Simulation summary

| Crystal | Symmetry | Case | Functional | Result |
|---|---|---|---|---|
| Al1 B1 Sb2 | R3m | +0.75% isotropic strain within the (101̄0) plane | DFT-PBEsol | computed bandgap 0.00 eV |
| Co3 Fe1 Si2 | C2/m | 2.5 GPa | DFT-PBEsol | density of states N(E) averaged over approximately EF ± 0.2 eV 0.902 states/eV per atom; spin polarisation near the Fermi level -36.30 %; maximum site-projected spin moment 2.405 μ_B |